* YSc3AlN5 (space group Cm): r2SCAN formation energy -1.89 eV per atom
* Rb2KTaO8 (space group I-42m): r2SCAN formation energy -1.59 eV per atom
* CaTiO2S (space group P4/mmm): PBE formation energy -2.47 eV per atom
* PbTi2SnS6 (space group P4/mmm): PBE formation energy -0.71 eV per atom
* LiTaO3 (space group P4/mbm): RPBE (remark: doubtful: it includes the strain energy of another functional's geometry) formation energy -2.45 eV per atom; vs experiment: LiTaO3 (hexagonal, R3c): formation enthalpy = -1419.2 kJ/mol (298 K)
* Mo2TiN3 (space group P-6m2): r2SCAN formation energy -0.95 eV per atom
* ZrTi3Si4 (space group Pmm2): PBEsol formation energy -0.59 eV per atom
* RbAuSe (space group Cmcm): PBEsol (remark: doubtful: it includes the strain energy of another functional's geometry) formation energy -0.66 eV per atom
* Ga2TeSe (space group P-6m2), P-6m2 configuration, 35% heteroatomic pairs: PBE+D3(BJ) formation energy -0.40 eV per atom
* CoPt2Si6 (space group Immm): LDA (remark: doubtful: it includes the strain energy of another functional's geometry) formation energy -0.56 eV per atom
* Ca4SnBi (space group P4mm): r2SCAN formation energy -0.75 eV per atom
* HfGeTe4 (space group Cmc21): rev-vdW-DF2 (remark: doubtful: it includes the strain energy of another functional's geometry) formation energy -0.46 eV per atom
* GaAl4P5 (space group R3m): PBEsol formation energy -0.54 eV per atom
* Y2S2Te (space group I41md): PBE formation energy -1.52 eV per atom
* MgSn5O6 (space group Cm): MACE-MPA-0 (machine-learned potential) formation energy -1.58 eV per atom
* AlVAs2I2 (space group Amm2): PBE+D3(BJ) formation energy -0.21 eV per atom
* Li2TiMn3O8 (space group Cmc21): PBE+U formation energy -2.40 eV per atom
* MoWS4 (space group P-3m1): optB88-vdW (remark: doubtful: it includes the strain energy of another functional's geometry) formation energy -1.05 eV per atom
* GeCO4 (space group P2): WC (remark: doubtful: it includes the strain energy of another functional's geometry) formation energy -1.18 eV per atom
* ZrTaSiGe (space group Pmm2): BLYP (remark: doubtful: it includes the strain energy of another functional's geometry) formation energy -0.10 eV per atom
* marcasite-type CoSb2: PBEsol formation energy -0.22 eV per atom; vs experiment: CoSb2 (P21/c): formation enthalpy = -54 kJ/mol (298 K)
* Pb5V4SnO15 (space group Cm): PBE+U formation energy -2.05 eV per atom
* ZrTiSe4 (space group Pmmn): MACE-MPA-0 (machine-learned potential) formation energy -1.11 eV per atom
* BAlN2 (space group P-4m2): rSCAN formation energy -1.19 eV per atom
* Zr2SiGe (space group Pmn21): PBEsol formation energy -0.96 eV per atom
* Sr2SnGeF8 (space group P4mm): vdW-DF (remark: doubtful: it includes the strain energy of another functional's geometry) formation energy -3.22 eV per atom
* Ba2ZrTiO6 (space group Fm-3m): PBE formation energy -3.22 eV per atom
* LuGa3O6 (space group Cm): PBEsol (remark: doubtful: it relaxed to a cell whose proportions differ from the given one's by over 8%) formation energy -2.25 eV per atom
* Sr2TiRuO6 (space group I4/m): PBE formation energy -2.48 eV per atom
* ZrGeTe4 (space group Cmc21): vdW-DF-C09 (remark: doubtful: it includes the strain energy of another functional's geometry) formation energy -0.52 eV per atom
* SiGe (space group P63/mmc): PBE formation energy 0.35 eV per atom
* TiMoGe2Si2 (space group F222): MS2 (remark: doubtful: it includes the strain energy of another functional's geometry) formation energy -0.34 eV per atom